According to r2SCAN, the (032) surface of InGa3Ge2S2 [Pc] (remark: may be polar) has a surface energy of 0.60 J/m2.